- zinc-blende SnC in F-43m: hybrid DFT (HSE06) (remark: doubtful: it includes the strain energy of another functional's geometry) mixing energy relative to C and Sn in the Fd-3m structure 772.0 meV/atom